Simulation summary

| compound | case | theory | maximum Rh-C bond length within the adsorbate [Å] | max. C-C bond length (adsorbate) [Å] |
|---|---|---|---|---|
| Rh(C2H4)2Cp adsorbed on Rh(211) precovered with 7.9 NH per nm² | periodic surface cell of 1.78 square nanometres | rev-vdW-DF2 | 2.28 | 1.44 |